Calculated properties

gaseous MgMe2, name: dimethylmagnesium by PBE0-D3(BJ)//ωB97X-D3(BJ) (remark: not checked against measurements) => vertical ionization energy 8.45 eV, adiabatic ionization energy 8.06 eV
gas-phase dissociation WCl5(OiPr) → WCl4(OiPr) + Cl by PBE0-D3(BJ)//ωB97X-D3(BJ) (remark: not checked against measurements) => bond dissociation energy at 0 K 2.36 eV
SiMe3(NMe2) adsorbed on α-cristobalite SiO2(101) with 4.9 Si-CH3 per nm², molecularly adsorbed at 0.61 per nm² by r2SCAN+rVV10 (remark: not checked against measurements) => adsorption energy (negative if bound) -0.44 eV
polar orthorhombic (Pca21) HfO2 with Nb on 6.25% of the cation sites and N on 3.12% of the anion sites, stress-free, one quasi-random Hf30Nb2O62N2 cell by LDA (remark: not checked against measurements) => lattice constant a 5.180 Å, lattice constant b 4.968 Å, lattice constant c 4.996 Å
HNEtMe adsorbed on bare cubic TaN(100), distorted, molecularly adsorbed at 0.65 per nm² by r2SCAN+rVV10 (remark: this method missed its lab check; the thin slab distorts; the surface is metastable, as it has a lower form) => adsorption energy (negative if bound) -1.60 eV
SiCl4 adsorbed on hydroxylated MgO(111), with 13.1 bridging OH per nm², molecularly adsorbed at 1.09 per nm² by RPBE-D3//r2SCAN+rVV10 (remark: not checked against measurements; a bond of the surface opens) => adsorption energy (negative if bound) -0.80 eV
4H-SiC (space group P63mc), Mg on Si's site, 4H polytype, charge -2, C3v symmetry, local vibrational mode: the 2nd highest of 4, mostly of atoms other than the defect's Mg, 2-fold degenerate, in a phonon gap by RPBE at r2SCAN's lattice (remark: its lab check passed, but had no case like this) => harmonic wavenumber 698 cm-1
perovskite SrTiO₃:Y,Al (6 Y_Sr + 6 Al_Ti per 8 f.u.), one quasi-random cell, stress-free, space group Pm, pseudocubic axes a ≤ b ≤ c, single domain at 0 K and fixed strain by PBEsol (remark: not checked against measurements; omits the quantum motion that keeps real SrTiO3 non-polar) => permittivity between fields of ±1 MV/cm (along a) 27.1, polarization induced by 1 MV/cm (along a) 2.31 μC/cm², energy density stored at 1 MV/cm (along a) 1.15 J/cm³